Compound & Space group & System & Functional & Substitutional energy [eV] \\
\hline
ordered PtSSe0.25Te0.75 & No. 8 & point defect As(S) (site 1 of 3), 1 of 12 replaced & PET-OMat-S+D3(BJ) (machine-learned potential) & 0.1 \\
Zr5Ge4 & P63/mcm & Mo substituting for Zr (8-fold site), 1 in 20 & PET-MAD-S 1.6 (machine-learned potential) & 1.5 \\
In2Si2O7 & No. 12 & point defect Zr(In), 1 of 8 replaced & r2SCAN+D3(BJ) & -3.2 \\
cubic CaSiO3 perovskite & No. 221 & point defect Re(Si), 1 of 8 replaced & DFT (PBEsol) & 6.0 \\